Calculated properties

We ran r2SCAN on r2SCAN+rVV10 geometries on a surface Cu atom (bonded to 9 Cu, and to As of the adsorbate; 0.1 Å above the adsorbate-free surface's top heavy atom) beside intact adsorbed AsMe3 on clean Cu(111) surface (adsorption density 1.14 nm⁻²) and found that its Bader charge of Cu (ground state) is -0.01 e and its Bader charge of Cu (with the core hole, counting its charge) is 0.50 e.